Computed values

- CaSiP2 (space group I-42d): diffusion Monte Carlo on cohesion (with LDA's fixed nodes, against r2SCAN) ΔE_coh (DMC − DFT) -0.08 eV per atom
- LiBSe2 (space group I-42d): diffusion Monte Carlo on cohesion (with LDA's fixed nodes, against r2SCAN) ΔE_coh (DMC − DFT) 0.02 eV per atom
- CaAl12O19 (space group P63/mmc): diffusion Monte Carlo on cohesion (with LDA's fixed nodes, against r2SCAN) ΔE_coh (DMC − DFT) 0.01 eV per atom
- Na3BP2 (space group P2_1/c): diffusion Monte Carlo on cohesion (with LDA's fixed nodes, against r2SCAN+rVV10) ΔE_coh (DMC − DFT) -0.13 eV per atom
- Ba2HOI (space group Cmme): diffusion Monte Carlo on cohesion (with LDA's fixed nodes, against r2SCAN+rVV10) ΔE_coh (DMC − DFT) -0.16 eV per atom
- Sr3AsN (space group Pm-3m): diffusion Monte Carlo on cohesion (with LDA's fixed nodes, against r2SCAN) ΔE_coh (DMC − DFT) -0.13 eV per atom
- cotunnite-type strontium hydride (space group Pnma): diffusion Monte Carlo on cohesion (with LDA's fixed nodes, against r2SCAN) ΔE_coh (DMC − DFT) -0.05 eV per atom
- Sr4CaCl10 (space group Immm): diffusion Monte Carlo on cohesion (with LDA's fixed nodes, against r2SCAN+rVV10) ΔE_coh (DMC − DFT) -0.15 eV per atom
- NaSbI4 (space group C2/m): diffusion Monte Carlo on cohesion (with LDA's fixed nodes, against r2SCAN+rVV10) ΔE_coh (DMC − DFT) -0.11 eV per atom
- alpha-quartz SiO2 (space group P3221): diffusion Monte Carlo on cohesion (with LDA's fixed nodes, against r2SCAN+rVV10) ΔE_coh (DMC − DFT) -0.06 eV per atom
- NaAl3Si3O11 (space group Cc): diffusion Monte Carlo on cohesion (with LDA's fixed nodes, against r2SCAN) ΔE_coh (DMC − DFT) -0.01 eV per atom
- cesium antimony iodide (space group P6_3/mmc): diffusion Monte Carlo on cohesion (with LDA's fixed nodes, against r2SCAN) ΔE_coh (DMC − DFT) 0.02 eV per atom
- magnesium boron nitride (space group P6_3/mmc): diffusion Monte Carlo on cohesion (with LDA's fixed nodes, against r2SCAN) ΔE_coh (DMC − DFT) -0.06 eV per atom
- Mg3Si9B36C (space group R3m): diffusion Monte Carlo on cohesion (with LDA's fixed nodes, against r2SCAN) ΔE_coh (DMC − DFT) -0.16 eV per atom
- NaB3S5 (space group P1): diffusion Monte Carlo on cohesion (with LDA's fixed nodes, against r2SCAN+rVV10) ΔE_coh (DMC − DFT) -0.15 eV per atom
- Sr3As4 (space group Fdd2): diffusion Monte Carlo on cohesion (with LDA's fixed nodes, against r2SCAN+rVV10) ΔE_coh (DMC − DFT) -0.29 eV per atom